Within DFT (PBE), a freestanding sheet of Bi<sub>2</sub>InSbTe<sub>6</sub> (ε<sub>biax</sub> = +1% in plane) is found to have a calculated min. direct gap of 0.884 eV.